r²SCAN gives the Zn vacancy at the Zn core of the 30° Shockley partial in ZnSe (F-43m) (Burgers vector 1/6⟨112⟩, line along ⟨110⟩, glide plane (111), core structure: glide set, unreconstructed, one defect per 16.0 Å of line) (remark: this method missed its lab check in Si; includes the potential of a charged line, which depends on the cell) a defect–dislocation interaction energy, attraction counted as positive, Fermi energy 0.57 eV above the valence band edge of 1.72 eV and a defect–dislocation interaction energy, attraction counted as positive, Fermi energy 1.56 eV above the valence band edge of 1.72 eV.
HSE06 on r2SCAN geometries gives an extra Co atom in amorphous As2Se3 (charge 0, mean over cells' lowest sites) (remark: not checked against measurements; a learned potential made the glass; the guest binds to a flaw of the glass in some cells; this method may prefer other sites) an incorporation energy relative to an isolated Co atom of -3.86 eV.